First-principles data

Calculations on a C atom (in C6H19GaN3; bonded to 3 H and N; C-N 1.44 Å; one of 4 alike) of reacted Ga(NMe2)3 (turned into C6H19GaN3 (with H from the slab, on O)) on α-cristobalite SiO2(101) with 4.9 single silanols per nm² (coverage 0.61 per nm²) with r²SCAN on r²SCAN+rVV10 geometries (remark: other products may be lower) yield a ground-state partial charge on C from Bader analysis of 0.38 e, a Bader charge of C with the core hole (hole charge included) of -0.71 e, a Bader electrons gained by the adsorbate upon core-hole creation (overestimates the charge transfer) of 0.09 and a CLS_max − CLS_min for C 1s over like atoms (initial state) of 0.54 eV.